Calculated properties

| Compound | System | Method | Remark | Number of contacts per unit area between film Zn and electrode C atoms [per nm²] | Length of the shortest contact between zinc in the film and carbon in the electrode [Å] | Interatomic distance averaged over Zn(film)···C(electrode) contacts [Å] | Number of contacts per unit area between film O and electrode Ti atoms [per nm²] | Length of the shortest contact between oxygen in the film and titanium in the electrode [Å] | Interatomic distance averaged over O(film)···Ti(electrode) contacts [Å] |
|---|---|---|---|---|---|---|---|---|---|
| short-circuited TiC(111)/wz-Zn$_{0.67}$Mg$_{0.33}$O(0001)/TiC(111) heterostructure with each electrode terminated by its C plane | 8 cation planes thick, ordered alloy with zigzag chains of the rarer cation, rock-salt TiC strained to fit the film, single domain, at the interface that the polarization points toward | r2SCAN+rVV10 | not checked against measurements; the electrode is strained by up to 6.1%; an electrode reconstructed; an interface reacted; the film reconstructed here | 11.0 | 2.06 | 2.11 | 22.0 | 2.10 | 2.14 |